When NaLa2IrO6 (P21/c) is calculated with DFT-HSE06, the computed band gap is 1.65 eV.
When Cr2Co9Ni (P4/mmm, tetragonal) is calculated with DFT-r2SCAN, the computed band gap is 0.00 eV.
When Cs2TiBr6 (Fm-3m) is calculated with DFT-HSE06, the computed band gap is 2.71 eV. When it is measured, the band gap is 1.82 eV.
We ran DFT-HSE06 on BaSrTiS4 (P2_1/m, monoclinic) and found that its computed band gap is 3.13 eV.
We ran r2SCAN+rVV10 on C7H3NO6U (P2_1/c, monoclinic) and found that its computed band gap is 2.63 eV.
We ran DFT-r2SCAN on Cr2Se3 (P-1) and found that its computed band gap is 0.00 eV.
We ran DFT-HSE06 on SrPt5Ge3 (Cmcm) and found that its computed band gap is 0.00 eV.
When Sc4Zr2C3S3 (C2/c, monoclinic) is calculated with DFT-HSE06, the computed band gap is 0.00 eV.
We ran DFT-r2SCAN on Sc2Rh2Zn (Immm, orthorhombic) and found that its computed band gap is 0.00 eV.
When Pd2Se3 (C2/m, monoclinic) is calculated with DFT-r2SCAN, the computed band gap is 0.00 eV.
We ran DFT-HSE06 on TlHgPF6 (Cm, monoclinic) and found that its computed band gap is 2.86 eV.
When CsLiPm2S4 (Cmcm, orthorhombic) is calculated with DFT-HSE06 (remark: 4f levels left out), the computed band gap is 2.68 eV.
When TlAuPuSe3 (Cmcm, orthorhombic) is calculated with r2SCAN+rVV10, the computed band gap is 0.10 eV.
We ran DFT-HSE06 on C8H7FO2 (P2_1/c, monoclinic) and found that its computed band gap is 3.44 eV.
We ran DFT-HSE06 on InGaTiF6 (C2, monoclinic) and found that its computed band gap is 2.85 eV.
When MgTiPt2Sb2 (I-42d) is calculated with DFT-HSE06, the computed band gap is 1.05 eV.
When CaCoZn2Ga (P4/mmm, tetragonal) is calculated with DFT-r2SCAN, the computed band gap is 0.00 eV.
When AgRhF5 (C2/c) is calculated with DFT-HSE06, the computed band gap is 0.42 eV.
When MnFeCo2P2 (Pmc2_1, orthorhombic) is calculated with DFT-r2SCAN, the computed band gap is 0.00 eV.
We ran DFT-r2SCAN on V12Si3P (Pmmm, orthorhombic) and found that its computed band gap is 0.00 eV.
When MgIn2Sn2 (P4/mbm, tetragonal) is calculated with DFT-HSE06, the computed band gap is 0.00 eV.
We ran DFT-HSE06 on BiCd2O2(PO4) (Cmc2_1, orthorhombic) and found that its computed band gap is 4.18 eV.
We ran DFT-HSE06 on Sn(AsO4)F (Pnma) and found that its computed band gap is 4.16 eV.
We ran DFT-r2SCAN on Sc2MgGa2 (P4/mbm, tetragonal) and found that its computed band gap is 0.00 eV.